Calculated properties

crystal	space group	theory	calculated band gap [eV]
sodium thallium yttrium bromide (Na₂TlYBr₆)	R3	hybrid DFT (HSE06)	4.79
Y₅PtAu₄ intermetallic	P4/mmm	DFT (r2SCAN)	0.00
Li₅S₂Cl	P2₁/c	hybrid DFT (HSE06)	4.76
cesium zinc scandium fluoride (CsZnScF₆)	Imma	hybrid DFT (HSE06)	7.23
potassium lithium beryllium fluoride (KLiBeF₄)	P6₃	hybrid DFT (HSE06)	9.21
LiCa₂NS	P4/mmm	hybrid DFT (HSE06)	2.09
CeCu₂Zn₃ intermetallic	P6/mmm	DFT (r2SCAN)	0.00
monoclinic barium carbonate	-	hybrid DFT (HSE06)	6.27